According to DFT-PBEsol, Ca$_{6}$Eu (R-3) (-1.2% biaxial strain in the (0001) plane) (remark: doubtful: the average over energy may be far from the value at the Fermi level itself, and can even change the other way) has a density of states within about 0.2 eV of the Fermi level of 1.339 states/eV per atom.